Simulation summary

Within PET-MAD-S 1.6 (machine-learned potential), MgCdZn₃Se₅ in Imm2, no. 44 is found to have a lowest optical phonon frequency at Γ (imaginary shown as negative) of 40.01 cm⁻¹, a lattice thermal conductivity at room temperature, averaged over x, y and z of 7.952 W m-1 K-1 and a Tr(κ_L)/3 at room temperature with zero isotopic mass variance of 8.293 W m-1 K-1. Ni₃In₂Bi in P-6m2, no. 187 was studied in r²SCAN, where its lowest optical phonon frequency at Γ (imaginary shown as negative) equals 83.19 cm⁻¹. Within GGA-PBEsol, Al₈P₄As₃Sb in P3m1, no. 156 is found to have a lowest optical phonon frequency at Γ (imaginary shown as negative) of 33.35 cm⁻¹. In2B3As2Sb3 in Imm2 was studied in r²SCAN, where its lowest optical phonon frequency at Γ (imaginary shown as negative) equals 32.13 cm⁻¹. Within GGA-PBEsol, Mg3BN3 in P63/m (at 12 GPa) is found to have a lowest optical phonon frequency at Γ (imaginary shown as negative) of 250.8 cm⁻¹, a lattice thermal conductivity at room temperature, averaged over x, y and z of 26.33 W m-1 K-1, a κ_L (⊥ c, 300 K) of 25.35 W m-1 K-1, a lattice contribution to the c-axis thermal conductivity at room temperature of 28.30 W m-1 K-1 and a Tr(κ_L)/3 at room temperature with zero isotopic mass variance of 27.52 W m-1 K-1. Within r²SCAN, NaLiHfF₆ in P312, no. 149 is found to have a lowest optical phonon frequency at Γ (imaginary shown as negative) of 112.5 cm⁻¹, a one-third of the trace of the high-frequency dielectric tensor of 2.110, a directionally averaged long-wavelength refractive index of 1.452 and a Δn (n_e − n_o) of 0.007. Sn₆STe₅ in P-3m1, no. 164 (ε_biax = -3% in the (10-10) plane) was studied in PET-OMat-S (machine-learned potential), where its lowest optical phonon frequency at Γ (imaginary shown as negative) equals -50.74 cm⁻¹. V2Mn in I4/mmm (-0.5% biaxial strain in the (110) plane) was studied in HISS, where its lowest optical phonon frequency at Γ (imaginary shown as negative) equals 272.1 cm⁻¹. Within r²SCAN, CsInBr₂ in R-3m, no. 166 (ε_biax = +0.75% in the (0001) plane) is found to have a lowest optical phonon frequency at Γ (imaginary shown as negative) of 21.66 cm⁻¹, a one-third of the trace of the high-frequency dielectric tensor of 3.422, a directionally averaged long-wavelength refractive index of 1.850 and a Δn (n_e − n_o) of -0.096. Ba₂SrSO₆ in Fm-3m, no. 225 (4.5 GPa) was studied in GGA-PBEsol, where its lowest optical phonon frequency at Γ (imaginary shown as negative) equals 120.7 cm⁻¹, its one-third of the trace of the high-frequency dielectric tensor equals 4.217, its directionally averaged long-wavelength refractive index equals 2.054 and its Δn (n_e − n_o) equals 0.000. Within r²SCAN, TiPd₂O₆ in P-31m, no. 162 (in the ZrPd₂O₆ lattice) (remark: doubtful: two programs disagree under PBEsol) is found to have a lowest optical phonon frequency at Γ (imaginary shown as negative) of -182.9 cm⁻¹. Within PET-OMat-S (machine-learned potential), BeGeSb₂ in I-42d, no. 122 is found to have a lowest optical phonon frequency at Γ (imaginary shown as negative) of 69.06 cm⁻¹, a lattice thermal conductivity at room temperature, averaged over x, y and z of 27.16 W m-1 K-1, a κ_L (⊥ c, 300 K) of 26.94 W m-1 K-1, a lattice contribution to the c-axis thermal conductivity at room temperature of 27.59 W m-1 K-1 and a Tr(κ_L)/3 at room temperature with zero isotopic mass variance of 28.43 W m-1 K-1. Na₄Cu₂PSb in Amm2, no. 38 was studied in r²SCAN, where its lowest optical phonon frequency at Γ (imaginary shown as negative) equals 84.18 cm⁻¹. LuCuGa in P6₃/mmc, no. 194 was studied in GGA-PBEsol, where its lowest optical phonon frequency at Γ (imaginary shown as negative) equals 65.36 cm⁻¹. Within GGA-PBEsol, Ba4Se3Te in Pmmm is found to have a lowest optical phonon frequency at Γ (imaginary shown as negative) of 46.27 cm⁻¹, a lattice thermal conductivity at room temperature, averaged over x, y and z of 3.962 W m-1 K-1 and a Tr(κ_L)/3 at room temperature with zero isotopic mass variance of 4.011 W m-1 K-1. Within r²SCAN, Sr₂Hf₃O₈ in C2/m, no. 12 (1.5 GPa) is found to have a lowest optical phonon frequency at Γ (imaginary shown as negative) of 88.52 cm⁻¹, a one-third of the trace of the high-frequency dielectric tensor of 3.547 and a directionally averaged long-wavelength refractive index of 1.883.